With PBE, we obtain for NbNi5Te2 (I4/mmm) (compare: mixture) a DFT-PBE atomic volume of 17.09 Å3/atom and a PBE formation energy of -0.244 eV per atom.

Calculations on TiBeB2 (titanium beryllium boride) (Cmcm) with r2SCAN yield a volumetric mass density of 3.93 g/cm³, a decomposition energy (negative if stable) of 49 meV per atom, a cohesive energy (E_coh) of 6.00 eV per atom and a density of states at the Fermi level of 0.08 per eV per atom.

Calculations on ZnMnO2 (zinc manganese oxide) (Pna2_1) with r2SCAN+U yield a volumetric mass density of 5.03 g/cm³ and a decomposition energy (negative if stable) of 8 meV per atom.

With PBE, we obtain for Gd4Mg5Ag7 (P-43m) a formation energy per atom of -0.27 eV per atom.